Q: What does r²SCAN + T-matrix and Boltzmann transport give for oxygen-site boron (B_{O}) in bixbyite In2O3 (Ia-3) (charge state +5, off-site B (interstitial–vacancy-like), free-carrier scattering neglected, defect concentration 1×10²⁰ cm⁻³) (remark: this method missed its lab check on dopants that give free carriers; the defect's scattering is probably a little low)?
A: The phonon thermal conductivity at 200 K is 12.3 W/(m K), the phonon thermal conductivity at 400 K is 6.87 W/(m K) and the phonon thermal conductivity at 600 K is 5.03 W/(m K).

Q: What does PBEsol (partly with r²SCAN force constants) + T-matrix and Boltzmann transport give for germanium-site tungsten (W_{Ge}) in argutite (GeO2) (orientation-averaged, 1E20 defects/cm3, defect charge +1 e, 1 unpaired e⁻, free-carrier scattering not included) (remark: the same calculation in r2SCAN missed its lab check on dopants that give free carriers; the defect's scattering is probably a little low; leaves out scattering by the defect's spin or reorientation)?
A: The phonon thermal conductivity at 200 K is 52.8 W/(m K), the phonon thermal conductivity at 400 K is 25.7 W/(m K) and the phonon thermal conductivity at 600 K is 17.1 W/(m K).